orthorhombic ZrIBr2 in Ama2, #40 | r2SCAN+rVV10 | average volume of zirconium atoms by Bader partitioning 14.4 Å3 | average volume of iodine atoms by Bader partitioning 46.1 Å3 | average volume of bromine atoms by Bader partitioning 36.6 Å3
epsilon-GaTe in P-6m2 | r2SCAN+rVV10 | C11 80.9 GPa | C12 21.5 GPa | C13 9.6 GPa | C33 27.8 GPa | C44 9.5 GPa
triclinic C13H15NO5S in P-1, #2 | r2SCAN+rVV10 | S quadrupolar coupling magnitude 6.54 MHz | frequency of the uppermost S NQR line 3.27 MHz
YMgRh2 in P4/mmm | r²SCAN | ρλ along the worst axis 16.1 ×10⁻¹⁶ Ω m²
orthorhombic SrPd3Ge in Imma, #74 | r²SCAN | V/N 20.8 Å³ per atom
KIrIn3 in Pm-3m | r²SCAN | ΔH_f -0.27 eV atom⁻¹
PtAuZn2 in Cmmm | r²SCAN | CIELAB lightness L* 82 | CIELAB a* 1 | CIELAB b* 13 | CIELAB chroma C* 14
orthorhombic Ag2Au7Ge2 in Immm, #71 | r²SCAN | N(E_F) with SOC 0.28 per eV per atom
triclinic RbKSnSe3 in P-1, #2 | r2SCAN+rVV10 shifted to the HSE06 gap | refractive index at 589 nm for light polarized at 27° to a 2.22 | principal refractive index at 589 nm (35° from b) 2.33 | RI at 589 nm (48° from the c axis) 2.35
orthorhombic Ca2CdBiP in Cmc2_1, #36 | r2SCAN+rVV10 | V/N 27.1 Å³ per atom
monoclinic LaZnNiFeO6 in Cm, #8 | r2SCAN+U | mean Bader effective charge Q_B of La 2.18 e | mean Bader effective charge Q_B of Zn 1.36 e | mean Bader effective charge Q_B of Ni 1.41 e | mean Bader effective charge Q_B of Fe 1.95 e | mean Bader effective charge Q_B of O -1.15 e
UTcC2 in Pnma | r²SCAN | volume magnetization μ_0M 0.26 T | spin polarisation at the Fermi level 62 %